Task: estimate the optB88-vdW result for neutral interstitial lithium (Liᵢ) in ordered Hf₀.₇₅Zr₀.₂₅O₂ in I4̄2m (24-atom simulation cell, with respect to the elemental phases) (remark: doubtful: it includes the strain energy of another functional's geometry).
Answer: formation energy 2.10 eV

Q: What does r²SCAN give for the (112̄0) surface plane of Cd1 Cl1 H1 O1 in P6₃mc (9.1 Å thick film)?
A: The surface energy is 0.48 J/m2.

Q: What does HSE06@PBE give for tetragonal barium peroxide?
A: The theoretical band gap is 3.95 eV.

Q: What does GGA-PBE give for iron substituting for cobalt (FeCo) in Co1 Pt1 Si4 in R3̄m (1-in-4 replacement)?
A: The lattice constant a is 3.903 Å, the lattice constant c is 19.79 Å, the mean distance from the doped site to its 8 nearest neighbours is 2.329 Å and the change in volume per atom is 0.087 %.

Q: What does PET-OMAD-S (machine-learned potential) give for C2 Si1 W1 in R3m?
A: The volume is 11.5 Å³/atom.

Q: What does GGA-PBE give for B8 Nb3 Zr1 in P6/mmm?
A: The density of states within about 0.4 eV of the Fermi level is 0.312 states/eV per atom.

Task: estimate the GGA-PBEsol result for a (100)-cut slab of Ba1 In4 (approximately 7 Å thick).
Answer: work function 3.86 eV

Task: estimate the r²SCAN result for the (112̄0) surface plane of Mo1 Na1 O2 in R3̄m (8.5 Å thick film).
Answer: density of states within about 0.2 eV of the Fermi level 0.348 states/eV per atom

Task: estimate the r²SCAN result for a neutral Mg vacancy in MgCdSe2 in P3m1 (36-atom cell, from the pure elements).
Answer: formation energy 5.56 eV

Q: What does PW91 give for a neutral vacancy on the scandium sublattice (VSc) (site 2 of 2) in ordered Sc₀.₅In₀.₅N in C2/m (24-site supercell)?
A: The theoretical widest gap near the Fermi level is 1.239 eV and the theoretical gap between filled and empty levels is 0.000 eV.

Q: What does GGA-PBEsol give for Cs1 F4 V1 in P6̄2m?
A: The volume is 17.3 Å³/atom.

Task: estimate the HSE result for an ultrathin sheet of ordered InSbTe₂.₅Se₀.₅ (remark: doubtful).
Answer: electron affinity 4.82 eV

Experimentally, Bi (phase not stated) has a mean surface energy of 0.55 J/m² (523 K).
Task: estimate the r²SCAN result for the (11-20) surface of rhombohedral Bi in R-3m (6.9 Å film) (remark: doubtful: it includes the strain energy of another functional's geometry).
Answer: surface energy 0.43 J/m2

Q: What does r²SCAN give for Sn4GeC3 in P-43m?
A: The formation energy is 0.76 eV/atom.

Q: What does GGA-PBE give for a neutral vacancy on the arsenic sublattice (VAs) (site 1 of 2) in As2 Br3 Cu6 P3 in R3 (28-site supercell) (remark: doubtful: the moment doesn't fit the electron count, so bands are partly filled on this k-mesh)?
A: The theoretical widest gap near the Fermi level is 0.271 eV and the theoretical gap between filled and empty levels is 0.000 eV.

Task: estimate the LDA result for sulfur substituting for iodine (SI) (6-fold site) in F2 I2 K1 Y1 in R3m (1-in-8 replacement) (remark: doubtful).
Answer: net spin moment of the cell 0.000 μB and largest spin moment on one atom 0.000 μB

Q: What does LDA+U give for the (100) surface plane of Nb1 O4 V1 in I4̄m2 (5.8 Å thick film)?
A: The work function is 4.75 eV.

Q: What does GGA-PBE give for the (100) surface plane of O5 Ti4 in I4/m (6.6 Å thick film)?
A: The work function is 2.33 eV.

Q: What does r²SCAN give for the (100) surface plane of Rh2 Si2 Y1 in I4/mmm (6.0 Å thick film)?
A: The work function is 4.23 eV.

Q: What does GGA-PBEsol give for Cl1 Cu1 La1 N1 in R3m?
A: The theoretical band gap is 1.98 eV.

Task: estimate the GGA-PBE result for the (001) surface plane of B19 WIr (19.4 Å thick film).
Answer: surface energy 2.48 J/m2

Q: What does GGA-PBEsol give for the (110) surface plane of ordered Hf₀.₅Ti₀.₅Si₂ in F222 (8.5 Å thick film)?
A: The mean distance to the nearest neighbour is 2.535 Å, the distance between the film's outermost nuclei is 7.574 Å and the shortest distance between two atoms is 2.472 Å.

Q: What does LDA give for Ti2HfCN2 in P3m1?
A: The density of states within about 0.4 eV of the Fermi level is 0.347 states/eV per atom.

Q: What does optB88-vdW give for the (112̄0) surface plane of Mo1 Ru1 in P6̄m2 (5.5 Å thick film) (remark: doubtful: it includes the strain energy of another functional's geometry)?
A: The surface energy is 2.85 J/m2.